compound & symmetry & case & functional & remark & result \\
\hline
Ti₅NiGa₄ & P4/mmm & - & PBEsol & - & ΔHf -0.50 eV/atom \\
ZrTa3C4 & Pmmm & neutral Ta vacancy (site 1 of 2), 32-atom cell, from the pure elements & SevenNet-l3i5 (machine-learned potential) & - & defect formation enthalpy ΔHf 4.80 eV \\
TiFePt₂ & I4/mmm & - & EAM (force field) & - & shear modulus (VRH average) 62.49 GPa; VRH-averaged elastic modulus E 171.3 GPa; elastic modulus C11 261.4 GPa; elastic modulus C12 194.7 GPa; elastic modulus C13 199.0 GPa; elastic modulus C33 284.5 GPa \\
LaCoNiAs2 & Cmme & P substituting for As (4-fold site), 1 in 12 & r²SCAN-L & - & average DOS within approximately ±0.4 eV of the Fermi level 0.608 states/eV per atom \\
Ca2MnI6 & - & sheet & r²SCAN+rVV10 & - & electron affinity (EA) 3.45 eV \\
IrSn₂ & Fm3̄m & (311) surface, 3.8 Å thick & r²SCAN+SOC & - & γ_surf 1.11 J/m^2 \\
dihafnium silicide & I4/mcm & Au_Si center, sublattice concentration 1/8 & HSEsol & - & average DOS within approximately ±0.4 eV of the Fermi level 0.451 states/eV per atom \\
W₂AlInO₈ & P3̄m1 & - & HSE06+BSE & - & Eb^exc of the direct-exciton ground state 0.864 eV; EX (lowest bright state) 3.541 eV; refractive index at 589 nm including excitonic effects 2.050 \\
In6AlGaSb8 & Amm2 & - & r2SCAN & - & atomic volume 33.6 Å3/atom \\
Pd₃PtSi₄ & Pm & - & LDA & doubtful: it includes the strain energy of another functional's geometry & enthalpy of mixing ΔH_mix from the Pnma end members PtSi and PdSi -5.892 meV atom⁻¹ \\
Rb₂VCl₅Br & I4mm & - & r²SCAN+D3(BJ) & doubtful: the run may have ended in a false, metastable or unconverged electronic or spin state & average DOS within approximately ±0.4 eV of the Fermi level 0.327 states/eV per atom; highest spin moment of any atom 1.061 Bohr magnetons \\
NaCoNi₂O₆ & C2/m & (010) surface, 12.5 Å thick & r2SCAN & - & magnetic moment 0.13 Bohr magnetons per atom \\